Ca2ZrTe4 (Cmmm)
functional: r²SCAN+rVV10
magnetic moment per atom: 0.0 μB/atom

Ni9Ga (P-1)
functional: DFT (PBE)
magnetic moment per atom: 0.4 μB/atom

NaHF(BF4) (P-1)
functional: hybrid DFT (HSE06)
computed band-gap energy: 10.0 eV

K4MgZnSn2 (Pmma)
functional: DFT (r2SCAN)
volume per atom: 37 Å³ per atom

Mg2PtO4 (Imma)
functional: DFT (r2SCAN)
D_calc: 6.60 g/cm^3
energy relative to competing phases: 11 meV per atom
atomisation energy per atom: 4.92 eV/atom

K2CuTaS4 (C2)
functional: an optimally tuned hybrid (PBE-based)
tuned SR EXX fraction: 29.7 %
spread of the Wannier function used for tuning: 2.17 Å²

V2O3(OH) (Pm)
functional: hybrid DFT (HSE06)
Eg (HSE06): 1.80 eV

ZnSi(OH)6 (P21)
functional: r²SCAN+rVV10
computed band-gap energy: 5.3 eV

AgBiP2S6 (R3)
functional: r²SCAN+rVV10
formation energy from the elements: -0.3 eV/atom

NiIr5Si2 (I422)
functional: DFT (r2SCAN)
formation energy from the elements: -0.4 eV/atom

IrF3 (R-3c)
functional: hybrid DFT (HSE06)
computed min. direct gap: 3.44 eV

ZnMn3Fe2O8 (Imm2)
functional: r²SCAN+U
formation energy from the elements: -1.9 eV/atom

CaIrIn2 (Cmcm)
functional: DFT (r2SCAN)
D_calc: 8.57 g/cm^3
atomisation energy per atom: 4.06 eV/atom
DOS(EF): 0.486 per eV per atom

TlBa2BiTe4 (C2/m)
functional: DFT (r2SCAN)
D_calc: 6.26 g/cm^3
energy relative to competing phases: 79 meV per atom

CaMo2O4 (I41/amd)
functional: r²SCAN+U
D_calc: 5.51 g/cm^3

BaGa2GeS6 (P1)
functional: hybrid DFT (HSE06)
computed band-gap energy: 3.9 eV
expt.: BaGa2GeS6 (trigonal, R3): band gap 3.23 eV